[r²SCAN] rhombohedral NbKTe2 (R-3m, rhombohedral): bulk elastic modulus = 34 GPa
[r²SCAN] orthorhombic AlLiH4 (Pbcn, orthorhombic): bulk elastic modulus = 48 GPa
[r²SCAN] triclinic Nb4RuBa3LiO15 (P-1, triclinic): bulk elastic modulus = 111 GPa
[r²SCAN] Mg2NBr (R-3m): bulk elastic modulus = 83 GPa
[r²SCAN+U] YCu3Ru4O12 (Im-3): bulk elastic modulus = 240 GPa
[r²SCAN+U] orthorhombic MnNiMgO4 (Cmmm, orthorhombic): bulk elastic modulus = 144 GPa
[r²SCAN+U] rhombohedral V6Mg7CaO14 (R-3, rhombohedral): bulk elastic modulus = 168 GPa
[r²SCAN] CaCO3 (P-1): bulk elastic modulus = 64 GPa; vs measured: CaCO3 (calcite, R-3c): bulk modulus 76.8 GPa
[PBEsol] tetragonal Cr2ThGe2 (I4/mmm, tetragonal): bulk elastic modulus = 123 GPa
[r²SCAN] monoclinic GeBO2 (C2, monoclinic): bulk elastic modulus = 49 GPa
[r²SCAN+U] RbTlFeCrVO5(PO4) (C2/m): bulk elastic modulus = 45 GPa
[r²SCAN] TiMo4S8 (F-43m): bulk elastic modulus = 92 GPa